First-principles data

We ran r²SCAN on Gd2Fe2I (No. 194) and found that its relative change in magnetic moment per unit volumetric strain, (dM/M)/(dV/V) is 0.38 and its bulk modulus of elasticity is 43.1 GPa.
When La2HfIr4Si3 (No. 115) is calculated with r²SCAN, the magnitude of the Hf quadrupole coupling constant is 1069 MHz and the highest ν_NQR(Hf) is 229 MHz.
When Rb6Pd2O5 (No. 8) is calculated with r2SCAN shifted to the HSE06 gap, the n(589 nm) is 2.31.
When ScMg8Au6 (No. 148) is calculated with r²SCAN, the electric field gradient Vzz at Au is -10.9 ×10²¹ V/m² and the Au quadrupolar asymmetry parameter ηQ is 0.33.